Calculated properties

Au4 Bi3 Sn2(100) slab (C2/m, monoclinic), film 11.8 angstroms in thickness; DFT-PBEsol; surface formation energy 0.39 J m⁻²
BaHfSe3 (Cmcm), (001) surface, 10.4 Å film; HISS+SOC (remark: doubtful: it includes the strain energy of another functional's geometry); surface formation energy 0.37 J m⁻²
Cu2In3Ga (P-4m2), neutral In-on-Ga antisite, 24-atom cell; DFT-r2SCAN; density of states N(E) averaged over approximately E$_{F}$ ± 0.4 eV 0.296 states/eV per atom
Cu2 Ir1 Mg3(10-10) slab (P-3m1, trigonal), film 7.6 angstroms in thickness; DFT-PBEsol; workfunction 3.45 eV
Al1 La3 S7 Ti1 (P6$_{3}$, hexagonal), $\mathrm{Si_{Al}}$, substituted fraction x = 1/4; DFT-PBEsol; density of states N(E) averaged over approximately E$_{F}$ ± 0.4 eV 0.334 states/eV per atom; spin polarization around the Fermi energy 12.97 %; net μ$_{spin}$ per cell 6.759 μB; max. atomic spin moment m$_{s}$ 1.035 μB
Ca1 Mg11 Pd1 (P-1, triclinic); GAM; density of states N(E) averaged over approximately E$_{F}$ ± 0.4 eV 0.492 states/eV per atom
Ni1 O3 Si1(001) slab (C2/c, monoclinic), film 9.7 angstroms in thickness; optB88-vdW (remark: doubtful: the cells may differ in a second way, such as a distortion that only some of them made, so their differences needn't come from the stated change); conduction band minimum below the vacuum level 5.91 eV
As1 Fr1 Li2(010) slab (Pmmn, orthorhombic), film 14.1 angstroms in thickness; r²SCAN+D3(BJ)+SOC; conduction band minimum below the vacuum level 1.77 eV